Calculated properties

When GaAlTeSe [P63mc] is calculated with r2SCAN+rVV10, the net moment is 0.00 μB per atom.

We ran r2SCAN+D4 on AgTe2 [P-3m1] and found that its net moment is 0.00 μB per atom.